Simulation summary

compound	space group	system	functional	calculated band gap Eg [eV]
RbO3Cl	R3m	on the lattice of CsO3Cl	PBEsol	5.36